InP (indium(III) phosphide) (+2% biaxial strain in the (110) plane, other dimensions held) was studied in DFT (r2SCAN), where its lowest zone-centre optic mode frequency (negative when imaginary) equals 277.4 1/cm.